When CsTlCu2Br4 (space group I222) is calculated with SOGGA, the directionally averaged hole effective mass (harmonic mean) is 2.324 m₀.
When C18H16N2O4 (space group P-1, No. 2) is calculated with r2SCAN+D3(BJ) (remark: doubtful), the directionally averaged hole effective mass (harmonic mean) is 4.333 m₀.
When Ga7PAs6 (space group R3m, No. 160) (in the Al7PAs6 lattice) is calculated with r2SCAN+rVV10, the directionally averaged hole effective mass (harmonic mean) is 0.138 m₀.
We ran PBEsol on TaZrScO6 (space group P42nm, No. 102) (+2.25% shear deformation between [001] and [110]) and found that its directionally averaged hole effective mass (harmonic mean) is 2.039 m₀, its ΔE vs. the undeformed cell is 1.659 meV/atom and its shear stress is 2.106 GPa.
When Al2Ga2NP3 (space group Cm, No. 8) (+2% biaxial strain parallel to (100), zero out-of-plane strain) is calculated with PBEsol, the directionally averaged hole effective mass (harmonic mean) is 0.249 m₀, the ΔE vs. the undeformed cell is 10.51 meV/atom and the mean in-plane stress σ_∥ (positive = tensile) is 4.628 GPa.
When TiGeO4 (space group Cmmm, No. 65) (in the ZrGeO4 lattice) is calculated with LDA, the directionally averaged hole effective mass (harmonic mean) is 1.748 m₀.
When InBN2 (space group P3m1, No. 156) is calculated with r²SCAN, the directionally averaged hole effective mass (harmonic mean) is 0.427 m₀.
When TiMgCl6 (space group P-3, No. 147) is calculated with r²SCAN (remark: doubtful), the directionally averaged hole effective mass (harmonic mean) is 3.113 m₀.
We ran TM on Tl2SeCl4Br2 (space group I4/mmm, No. 139) (+1.5% (001) biaxial strain) and found that its directionally averaged hole effective mass (harmonic mean) is 2.103 m₀.
We ran HSE06 on Mg4SSe3 (space group Pmm2, No. 25) (remark: doubtful) and found that its directionally averaged hole effective mass (harmonic mean) is 0.869 m₀.
When ScHOSe (space group P21/m) is calculated with PBEsol, the directionally averaged hole effective mass (harmonic mean) is 0.615 m₀, the G_Hill is 28.99 GPa, the E_Hill is 77.36 GPa, the VRH Poisson's ratio is 0.334 and the longitudinal sound velocity v_l (polycrystalline) is 5.273 km s⁻¹.
We ran vdW-DF-C09 on CdLi2SiS2Se2 (space group Cc, No. 9) and found that its directionally averaged hole effective mass (harmonic mean) is 0.874 m₀.